Calculated properties

SOGGA predicts that the (10-10) surface of YbZnSn (P63mc) (15.9 Å film) has a work function of 4.33 eV.
MS-B86bl gives a (110)-oriented Pt2Pd surface (I4/mmm) (5.9 Å film) a work function of 5.34 eV.
rev-vdW-DF2 predicts that a (110)-oriented CsCl-type CaHg surface (Pm-3m) (15.8 Å film) has a work function of 3.31 eV.
DFT-PBEsol predicts that a (010)-oriented La3In2Ga2 surface (C2/m) (10.4 Å film) has a work function of 3.14 eV.
DFT-HSE06 gives a (100)-oriented Pd8Al2Sb surface (C2/m) (13.2 Å film) a work function of 4.47 eV.
HISS predicts that the (101) surface of Zr4Ag (I4/mmm) (9.4 Å film) has a work function of 3.29 eV.
mBEEF predicts that a (110)-oriented MgNi2Al surface (P4/mmm) (8.1 Å film) has a work function of 4.45 eV.
r2SCAN+D3(BJ)-ATM predicts that a (001)-oriented VSiO3 surface (C2/c) (9.9 Å film) (remark: not the ground state) has a work function of 4.04 eV.
BEEF-vdW gives a (100)-oriented LaPtAlSi2 surface (I4mm) (6.5 Å film) a work function of 4.11 eV.
DFT-r2SCAN gives a sheet of Ta2Te2Se a work function of 4.82 eV.
DFT-HSE06 predicts that a (100)-oriented Nb5GaSn2 surface (C2/c) (10.6 Å film) has a work function of 4.28 eV.
GAM predicts that the (110) surface of TiTaNbRh (F-43m) (8.9 Å film) has a work function of 4.21 eV.
DFT-PBEsol gives the (11-20) surface of AgRu (R-3m) (6.8 Å film) a work function of 4.52 eV.
DFT-r2SCAN gives a (001)-oriented ZrTiN surface (C2/m) (19.7 Å film) a work function of 3.76 eV.
DFT-PBEsol gives a (100)-oriented SrCaNb2O6 surface (I-42m) (5.6 Å film) a work function of 2.89 eV.
mBEEF gives a (100)-oriented Sr2Cu surface (I4/mmm) (9.5 Å film) a work function of 2.99 eV.
DFT-HSE06 predicts that a (100)-oriented CoTi2Ge2 surface (P4/mbm) (12.1 Å film) has a work function of 4.01 eV.
DFT-PBEsol predicts that a (001)-oriented Sc3As2Se surface (Immm) (11.5 Å film) has a work function of 4.00 eV.
HISS gives a (100) film of Ca3Mg2Zn2 (about 11 Å thick (on the ordered crystal's own axes), with In for the outermost Mg) a work function of 3.52 eV.
DFT-HSE06 predicts that a thin (10-10)-oriented layer of Mo2Zn (about 12 Å thick ({211} on the underlying cubic axes)) has a work function of 3.80 eV.
DFT-PBEsol predicts that a (110)-oriented TiRuRhZn surface (F-43m) (4.3 Å film) has a work function of 4.61 eV.
DFT-PBEsol gives a (010)-oriented Sc3Cu surface (Immm) (4.8 Å film) a work function of 3.44 eV.
DFT (LDA) predicts that the (110) surface of ZrNb4Mn5 (P4/mmm) (4.3 Å film) has a work function of 3.97 eV.
DFT-r2SCAN predicts that a (110)-oriented TiV2 surface (I4/mmm) (8.6 Å film) has a work function of 4.68 eV.
SCAN+rVV10 gives the (10-11) surface of IrRh2In4 (R-3m) (11.5 Å film) a work function of 4.33 eV.
DFT-PBEsol predicts that a (100)-oriented LaRhGa surface (P4/nmm) (8.6 Å film) has a work function of 3.32 eV.
DFT-PBEsol gives a thin (100)-oriented layer of IrZn8 (about 8 Å thick ({110} on the underlying cubic axes), with Hg for the outermost Zn) a work function of 4.39 eV.
HSE12 predicts that the (11-20) surface of RhPtCu2 (R3m) (6.6 Å film) has a work function of 4.63 eV.
DFT-PBEsol gives a (010)-oriented MgPdGa surface (Pnma) (6.3 Å film) a work function of 4.16 eV.
DFT-r2SCAN gives a (110)-oriented Hf5TaFe4 surface (P4/mmm) (8.8 Å film) a work function of 4.29 eV.
vdW-DF3-opt2 gives a (100)-oriented CaZn3Ge2 surface (C2/m) (21.5 Å film) a work function of 4.29 eV.
DFT-r2SCAN gives a (11-20)-oriented CoNi3 surface (R-3m) (4.9 Å film) a work function of 4.35 eV.